DFT results

| Formula | Method | dTS(Hf-O), breaking bond [Å] | Magnitude of the imaginary vibrational wavenumber at the saddle point, slab kept rigid [1/cm] | net Bader charge of the adsorbate at the transition state [e] | Change in forward activation energy on including zero-point energy [eV] |
|---|---|---|---|---|---|
| reaction Hf(CH3O)(MeCp)2* → Hf(MeCp)2* + CH3O* on Si-terminated HfSi(210) (axes b < c < a) | rev-vdW-DF2 | 3.71 | 11 | -0.24 | -0.08 |